Calculated properties

crystal, space group, method, DOS(EF) (with SOC) [per eV per atom]
BaSr3Pt2, C2/m, r²SCAN+rVV10, 0.41